DFT results

[DFT (r2SCAN)] CuBa2Si2O7 (001) surface [P-421m], 2 Ba termination above 2 O, from the bulk band edges: conduction band minimum below the vacuum level = 0.9 eV
[r²SCAN+U] Ni2Te3O8 (110) surface [C2/c], O termination above Ni: on-site magnetic moment μ of the outermost Ni atoms = 1.61 μ_B
[r²SCAN+rVV10] SnAg2Se3 (010) surface [Imm2], AgSe termination above SnSe: outward displacement of the outermost Ag atoms relative to the slab centre = -0.67 angstrom, outward displacement of the outermost Se atoms relative to the slab centre = 0.09 angstrom
[r²SCAN+rVV10 with HSE06 band edges] arsenic selenide (As2Se3) [C2/m], O substitutional on Se (OSe), 4i site at (0.27, 0, 0.33), under the growth conditions most favorable for the defect: midgap formation energy = 0.80 eV